Task: estimate the r2SCAN+U result for cupric oxide (CuO) (P4_2/m, tetragonal).
Answer: stabilisation energy of the lowest-energy order found (collinear or non-collinear) with respect to the candidate's own magnetic order 1.6 meV per magnetic atom, stabilisation energy of non-collinear magnetic order at fixed crystal structure 0.0 meV per magnetic atom, noncollinear (NCL) energy gain ΔE vs. the lowest collinear (CL) state 0.0 meV per magnetic atom, stabilisation energy of non-coplanar magnetic order with respect to the lowest-energy planar or collinear order 0.0 meV per magnetic atom, energy gain of the most stable spin configuration, collinear or otherwise, over ferromagnetic alignment 36 meV per magnetic atom and magnetization allowing for noncollinear spins 0.00 T

Task: estimate the r²SCAN result for the (210) surface of TaNiAs (Pnma) (no spin).
Answer: E_vac − EF 4.38 eV